Computed values

formula; case; theory; remark; F 1s binding energy shift relative to F bonded to N in gas-phase NF₃ [eV]
amorphous Al₂O₃ surface at a coverage of 7.2 F atoms per nm²; F atom (bonded to 2 Al of the surface) of reacted NF3 (split into NO (with O from the slab, with no bond to the surface) and 3 × F (on Al)), areal coverage of 0.90 per square nanometer; PBEsol ΔSCF on r2SCAN+rVV10 geometries; "not checked against measurements; one small patch, and a learned potential made the glass; the surface is metastable, as it has a lower form; other products may be lower"; -1.58